Relaxed structures from a DFT study of HCOO adsorbed on Mo(110) precovered with 2.9 (CH3)3CN per nm²

They can include metastable forms and reference structures, such as a clean host or a free molecule. Learned potentials proposed many of the starting structures, and made any amorphous part.

A slab (C21H46Mo100N5O2), relaxed in rev-vdW-DF2 with the first 50 atoms held:
174
Lattice="13.6343 0 0 -4.5448 12.8545 0 0 0 25" pbc="T T F"
Mo 0 0 6
Mo 2.727 0 6
Mo 5.454 0 6
Mo 8.181 0 6
Mo 10.907 0 6
Mo -0.909 2.571 6
Mo 1.818 2.571 6
Mo 4.545 2.571 6
Mo 7.272 2.571 6
Mo 9.998 2.571 6
Mo -1.818 5.142 6
Mo 0.909 5.142 6
Mo 3.636 5.142 6
Mo 6.363 5.142 6
Mo 9.089 5.142 6
Mo -2.727 7.713 6
Mo 0 7.713 6
Mo 2.727 7.713 6
Mo 5.454 7.713 6
Mo 8.181 7.713 6
Mo -3.636 10.284 6
Mo -0.909 10.284 6
Mo 1.818 10.284 6
Mo 4.545 10.284 6
Mo 7.272 10.284 6
Mo 0.909 1.286 8.226
Mo 3.636 1.286 8.226
Mo 6.363 1.286 8.226
Mo 9.089 1.286 8.226
Mo 11.816 1.286 8.226
Mo 0 3.856 8.226
Mo 2.727 3.856 8.226
Mo 5.454 3.856 8.226
Mo 8.181 3.856 8.226
Mo 10.907 3.856 8.226
Mo -0.909 6.427 8.226
Mo 1.818 6.427 8.226
Mo 4.545 6.427 8.226
Mo 7.272 6.427 8.226
Mo 9.999 6.427 8.226
Mo -1.818 8.998 8.226
Mo 0.909 8.998 8.226
Mo 3.636 8.998 8.226
Mo 6.363 8.998 8.226
Mo 9.089 8.998 8.226
Mo -2.727 11.569 8.226
Mo 0 11.569 8.226
Mo 2.727 11.569 8.226
Mo 5.454 11.569 8.226
Mo 8.181 11.569 8.226
Mo -0.903 2.601 10.422
Mo 4.565 2.571 10.428
Mo 10.003 2.569 10.423
Mo 0.887 5.142 10.439
Mo 6.344 5.127 10.422
Mo 0 7.72 10.444
Mo -3.639 10.299 10.385
Mo 1.826 10.265 10.442
Mo 4.519 10.282 10.402
Mo 0.003 0.005 10.48
Mo 2.731 0.011 10.463
Mo 10.901 0.018 10.495
Mo 7.294 2.55 10.471
Mo 1.834 2.569 10.455
Mo 3.626 5.142 10.465
Mo 9.08 5.137 10.473
Mo -1.821 5.154 10.483
Mo -2.727 7.722 10.478
Mo 2.721 7.703 10.472
Mo 5.448 7.704 10.479
Mo 8.184 7.695 10.456
Mo -0.914 10.286 10.463
Mo 7.269 10.29 10.473
Mo 0.916 12.852 10.486
Mo 3.642 12.853 10.504
Mo 0.92 1.338 12.635
Mo 11.879 1.322 12.59
Mo 5.45 3.846 12.56
Mo 8.203 3.841 12.563
Mo 0.063 3.86 12.607
Mo 2.743 3.865 12.555
Mo 10.908 3.919 12.62
Mo 1.816 6.442 12.629
Mo -1.831 8.991 12.577
Mo 0.844 9.027 12.598
Mo 6.307 8.973 12.561
Mo 9.108 9.044 12.624
Mo 5.424 11.441 12.61
Mo 0.061 11.518 12.584
Mo -2.776 11.558 12.626
Mo 3.646 1.252 12.663
Mo 6.317 1.304 12.663
Mo -0.918 6.431 12.682
Mo 4.571 6.399 12.671
Mo 7.227 6.411 12.658
Mo 9.936 6.48 12.675
Mo 3.615 9.008 12.655
Mo 8.172 11.481 12.657
Mo 2.749 11.581 12.703
Mo 9.098 1.321 12.766
N 2.235 0.27 13.934
N -1.286 4.759 13.934
N 3.167 7.415 13.941
N 8.508 7.515 13.928
N 7.673 0.365 14.008
O 10.622 1.15 14.303
O 6.76 11.748 14.283
C 11.617 0.217 14.493
H 6.536 8.938 15.008
H -0.463 11.643 15.142
H 0.845 7.977 15.163
C 2.371 0.135 15.415
H 12.169 0.378 15.426
C -1.35 4.659 15.425
H 10.133 5.012 15.444
H 6.627 6.277 15.445
C 2.97 7.49 15.421
C 8.295 7.689 15.4
H 1.914 9.384 15.425
H 8.023 9.852 15.38
H 5.491 0.303 15.496
C 7.648 0.374 15.513
H 4.01 1.597 15.475
H -0.728 2.583 15.475
H 10.594 3.292 15.468
H 2.05 5.505 15.459
H -1.997 10.822 15.493
H 6.885 2.416 15.649
H 0.625 3.739 15.571
H -1.428 6.838 15.595
C 7.453 8.947 15.633
H 4.326 11.425 15.595
H -4.098 11.999 15.638
H 8.662 2.3 15.674
C 1.725 8.339 15.723
H 10.186 8.735 15.67
H 4.331 9.171 15.657
H 1.715 11.565 15.675
C -1.39 11.709 15.736
H 2.409 2.27 15.821
C 10.859 4.292 15.848
H 3.784 5.512 15.81
H 8.195 5.546 15.829
H 0.408 0.918 15.901
C -0.41 3.546 15.899
H 0.166 6.125 15.905
H 5.078 7.573 15.922
C 3.053 1.391 15.98
C 7.735 1.821 16.02
C 2.845 6.064 15.977
C 7.585 6.45 15.966
H 10.26 6.993 16.032
C 1.778 12.625 15.969
C 0.991 0.003 16.065
H 9.741 0.045 16.096
C -0.909 5.982 16.054
C 9.636 7.888 16.113
C 4.172 8.167 16.081
C 4.232 12.385 16.125
H 7.121 9.019 16.682
H 1.478 8.326 16.797
H -1.111 11.666 16.802
H 10.766 4.277 16.947
H -0.421 3.473 16.999
H 7.381 6.576 17.041
H 3.243 1.283 17.06
H 7.724 1.837 17.122
H -1.109 5.987 17.138
H 2.628 6.081 17.057
H 1.673 12.695 17.064
H 9.469 8.095 17.183
H 4.005 8.269 17.165
H 3.994 12.173 17.179
H -3.449 12.704 17.151

A slab (C21H46Mo100N5O2), relaxed in rev-vdW-DF2 with the first 50 atoms held:
174
Lattice="13.6343 0 0 -4.5448 12.8545 0 0 0 25" pbc="T T F"
Mo 0 0 6
Mo 2.727 0 6
Mo 5.454 0 6
Mo 8.181 0 6
Mo 10.907 0 6
Mo -0.909 2.571 6
Mo 1.818 2.571 6
Mo 4.545 2.571 6
Mo 7.272 2.571 6
Mo 9.998 2.571 6
Mo -1.818 5.142 6
Mo 0.909 5.142 6
Mo 3.636 5.142 6
Mo 6.363 5.142 6
Mo 9.089 5.142 6
Mo -2.727 7.713 6
Mo 0 7.713 6
Mo 2.727 7.713 6
Mo 5.454 7.713 6
Mo 8.181 7.713 6
Mo -3.636 10.284 6
Mo -0.909 10.284 6
Mo 1.818 10.284 6
Mo 4.545 10.284 6
Mo 7.272 10.284 6
Mo 0.909 1.286 8.226
Mo 3.636 1.286 8.226
Mo 6.363 1.286 8.226
Mo 9.089 1.286 8.226
Mo 11.816 1.286 8.226
Mo 0 3.856 8.226
Mo 2.727 3.856 8.226
Mo 5.454 3.856 8.226
Mo 8.181 3.856 8.226
Mo 10.907 3.856 8.226
Mo -0.909 6.427 8.226
Mo 1.818 6.427 8.226
Mo 4.545 6.427 8.226
Mo 7.272 6.427 8.226
Mo 9.999 6.427 8.226
Mo -1.818 8.998 8.226
Mo 0.909 8.998 8.226
Mo 3.636 8.998 8.226
Mo 6.363 8.998 8.226
Mo 9.089 8.998 8.226
Mo -2.727 11.569 8.226
Mo 0 11.569 8.226
Mo 2.727 11.569 8.226
Mo 5.454 11.569 8.226
Mo 8.181 11.569 8.226
Mo 5.467 0 10.439
Mo 10.925 -0.001 10.449
Mo 1.798 2.584 10.411
Mo 7.278 2.556 10.449
Mo 6.322 5.128 10.433
Mo 11.794 5.12 10.391
Mo 0.009 7.706 10.439
Mo -3.604 10.297 10.439
Mo 1.863 10.304 10.434
Mo 2.726 0.011 10.463
Mo -0.904 2.579 10.469
Mo 4.522 2.577 10.462
Mo 9.992 2.563 10.477
Mo 0.889 5.139 10.478
Mo 9.09 5.146 10.464
Mo 3.61 5.156 10.494
Mo -2.724 7.713 10.475
Mo 2.716 7.705 10.456
Mo 5.436 7.729 10.47
Mo 8.162 7.723 10.473
Mo -0.876 10.271 10.457
Mo 4.567 10.28 10.48
Mo 7.27 10.283 10.459
Mo -4.539 12.845 10.476
Mo 3.667 12.837 10.457
Mo 7.234 6.346 12.544
Mo 0.946 1.306 12.65
Mo 3.648 1.277 12.563
Mo 6.375 1.279 12.568
Mo 11.816 1.28 12.57
Mo -0.018 3.825 12.592
Mo 5.457 3.803 12.623
Mo 8.1 3.885 12.615
Mo -1.027 6.309 12.617
Mo 10.011 6.427 12.645
Mo -1.71 8.977 12.601
Mo 0.976 9.093 12.624
Mo 9.111 9.051 12.605
Mo -2.641 11.529 12.604
Mo 0.044 11.584 12.579
Mo 2.747 11.607 12.636
Mo 9.12 1.337 12.687
Mo 2.671 3.834 12.65
Mo 10.863 3.865 12.672
Mo 4.404 6.395 12.666
Mo 1.672 6.526 12.655
Mo 6.387 8.906 12.691
Mo 3.658 8.999 12.674
Mo 5.523 11.591 12.663
Mo 8.233 11.619 12.666
N -0.078 7.721 13.841
N 4.104 4.693 13.937
N 4.149 10.628 13.941
N -3.904 12.514 13.943
N 9.43 3.037 13.979
O 6.981 7.598 14.319
O 9.332 7.712 14.291
C 8.126 8.327 14.513
H -2.281 8.601 15.18
H -1.798 6.162 15.338
C -0.287 7.731 15.338
H 5.544 12.463 15.341
H 2.405 1.11 15.443
C 4.064 4.591 15.43
H 7.807 4.721 15.37
H 8.113 8.911 15.444
H -0.957 9.808 15.386
C 4.224 10.717 15.434
C -3.816 12.573 15.433
H 4.407 2.43 15.48
C 9.381 3.2 15.466
H 5.889 3.416 15.527
H 2.143 3.551 15.503
H 9.453 5.387 15.465
H -1.652 12.254 15.506
H 2.895 12.446 15.505
H 12.346 0.458 15.614
H -0.056 1.749 15.563
H 7.501 2.104 15.611
H 11.463 3.838 15.592
H 2.019 5.322 15.556
H -0.137 5.555 15.563
H -3.49 10.427 15.6
H 6.38 10.913 15.57
H 5.752 5.943 15.716
H 4.163 6.738 15.683
H 3.478 8.698 15.679
C -1.318 8.81 15.684
H 5.251 8.822 15.717
H 1.376 9.047 15.722
H 2.06 10.893 15.667
H 11.206 2.094 15.826
C 8.802 4.576 15.825
C -0.825 6.376 15.813
H 1.805 7.324 15.775
H 8.445 10.935 15.774
C 5.483 11.486 15.85
C 2.144 0.125 15.865
H 8.952 1.12 15.901
C 4.849 3.355 15.882
C 2.614 4.465 15.905
C 2.971 11.441 15.946
C 13.355 0.742 15.953
C 10.794 3.086 16.04
C 4.702 5.845 16.029
C 1.026 8.055 16.036
C 4.317 9.313 16.027
C 9.484 11.198 16.018
C 8.501 2.104 16.071
H -1.521 8.822 16.767
H 8.7 4.667 16.919
H -0.975 6.389 16.905
H 5.5 11.655 16.939
H 2.207 0.185 16.964
H 4.862 3.293 16.983
H 2.566 4.429 17.006
H 3.001 11.541 17.043
H 13.356 0.78 17.055
H 10.783 3.234 17.133
H 4.662 5.819 17.13
H 0.901 8.056 17.131
H 4.29 9.35 17.129
H 9.593 11.206 17.115
H 8.39 2.249 17.158

A slab (C21H46Mo100N5O2), relaxed in rev-vdW-DF2 with the first 50 atoms held:
174
Lattice="13.6343 0 0 -4.5448 12.8545 0 0 0 25" pbc="T T F"
Mo 0 0 6
Mo 2.727 0 6
Mo 5.454 0 6
Mo 8.181 0 6
Mo 10.907 0 6
Mo -0.909 2.571 6
Mo 1.818 2.571 6
Mo 4.545 2.571 6
Mo 7.272 2.571 6
Mo 9.998 2.571 6
Mo -1.818 5.142 6
Mo 0.909 5.142 6
Mo 3.636 5.142 6
Mo 6.363 5.142 6
Mo 9.089 5.142 6
Mo -2.727 7.713 6
Mo 0 7.713 6
Mo 2.727 7.713 6
Mo 5.454 7.713 6
Mo 8.181 7.713 6
Mo -3.636 10.284 6
Mo -0.909 10.284 6
Mo 1.818 10.284 6
Mo 4.545 10.284 6
Mo 7.272 10.284 6
Mo 0.909 1.286 8.226
Mo 3.636 1.286 8.226
Mo 6.363 1.286 8.226
Mo 9.089 1.286 8.226
Mo 11.816 1.286 8.226
Mo 0 3.856 8.226
Mo 2.727 3.856 8.226
Mo 5.454 3.856 8.226
Mo 8.181 3.856 8.226
Mo 10.907 3.856 8.226
Mo -0.909 6.427 8.226
Mo 1.818 6.427 8.226
Mo 4.545 6.427 8.226
Mo 7.272 6.427 8.226
Mo 9.999 6.427 8.226
Mo -1.818 8.998 8.226
Mo 0.909 8.998 8.226
Mo 3.636 8.998 8.226
Mo 6.363 8.998 8.226
Mo 9.089 8.998 8.226
Mo -2.727 11.569 8.226
Mo 0 11.569 8.226
Mo 2.727 11.569 8.226
Mo 5.454 11.569 8.226
Mo 8.181 11.569 8.226
Mo 5.47 -0.001 10.439
Mo 10.919 0.008 10.441
Mo 1.795 2.587 10.417
Mo 7.28 2.56 10.442
Mo 6.326 5.135 10.433
Mo 11.793 5.122 10.395
Mo 0.009 7.708 10.443
Mo 2.702 7.708 10.448
Mo -3.614 10.295 10.443
Mo -0.876 10.268 10.447
Mo 1.859 10.3 10.433
Mo 2.723 0.015 10.46
Mo -0.905 2.584 10.471
Mo 4.521 2.577 10.461
Mo 9.992 2.562 10.47
Mo 0.886 5.14 10.484
Mo 9.09 5.145 10.464
Mo 3.609 5.16 10.493
Mo -2.724 7.712 10.477
Mo 5.439 7.734 10.475
Mo 8.162 7.723 10.478
Mo 4.573 10.274 10.476
Mo 7.264 10.288 10.471
Mo -4.543 12.848 10.484
Mo 3.662 12.835 10.45
Mo 3.646 1.286 12.565
Mo 6.364 1.294 12.566
Mo 11.805 1.283 12.573
Mo -0.022 3.834 12.608
Mo 5.465 3.796 12.619
Mo 8.106 3.876 12.615
Mo -1.03 6.31 12.626
Mo 7.235 6.348 12.557
Mo 4.413 6.388 12.646
Mo 9.998 6.421 12.645
Mo -1.707 8.975 12.597
Mo 3.647 8.993 12.644
Mo 9.084 9.05 12.605
Mo 0.984 9.095 12.639
Mo -2.635 11.522 12.588
Mo 0.034 11.583 12.569
Mo 2.694 11.643 12.602
Mo 0.941 1.316 12.66
Mo 9.114 1.304 12.673
Mo 2.665 3.852 12.653
Mo 10.862 3.866 12.671
Mo 1.672 6.524 12.665
Mo 5.509 11.584 12.66
Mo 8.242 11.647 12.678
Mo 6.36 8.936 12.765
N -0.095 7.739 13.849
N 4.139 4.69 13.933
N -3.837 12.509 13.945
N 9.434 2.984 13.965
N 4.941 10.036 13.969
O 6.95 7.547 14.349
O 9.286 7.711 14.272
C 8.073 8.304 14.519
H 2.533 10.567 15.049
H -1.511 9.625 15.055
H 3.521 12.068 15.079
C -0.332 7.82 15.342
H -2.501 8.13 15.275
H 2.812 0.7 15.357
C 4.121 4.615 15.426
H -1.403 5.93 15.412
C 4.657 10.249 15.424
H -1.59 11.787 15.401
C -3.654 12.521 15.43
H 4.911 2.572 15.495
H 3.132 2.688 15.502
C 9.408 3.051 15.457
H 8.439 5.014 15.511
H 2.817 6.342 15.517
H 8.073 8.887 15.45
H 6.028 11.942 15.534
H 0.489 1.803 15.617
H 7.257 2.698 15.56
H 11.574 2.939 15.642
H 1.978 4.771 15.618
H 6.279 4.753 15.6
H 10.213 5.075 15.552
H 3.792 8.264 15.563
C -1.59 8.655 15.59
H -3.649 10.353 15.588
C 3.374 11.077 15.551
H 8.242 1.226 15.702
H 10.736 1.363 15.667
H 5.457 6.319 15.68
H 0.888 9.57 15.689
H 8.381 11.11 15.728
H 12.692 0.757 15.782
H 0.325 5.784 15.799
H 1.792 8.038 15.78
C -2.168 12.641 15.789
C 4.057 3.152 15.88
C 9.335 4.516 15.912
C 2.873 5.327 15.94
C -0.556 6.422 15.922
C 0.124 0.846 16.027
C 8.185 2.288 15.985
C 10.68 2.409 16.008
C 5.386 5.268 15.984
C 0.839 8.521 16.022
C 9.438 11.211 16.001
C 4.498 8.896 16.122
H 6.7 10.394 16.124
C 5.799 11.017 16.09
H 5.46 8.37 16.159
H 3.09 11.247 16.602
H -1.692 8.898 16.662
H -2.045 12.678 16.884
H 4.053 3.092 16.98
H 9.308 4.573 17.012
H 2.869 5.4 17.039
H -0.797 6.491 16.996
H 0.232 0.869 17.124
H 8.133 2.356 17.083
H 10.688 2.419 17.11
H 5.394 5.213 17.085
H 0.71 8.516 17.117
H 4.122 9.025 17.15
H 9.522 11.195 17.1
H 5.531 11.286 17.125
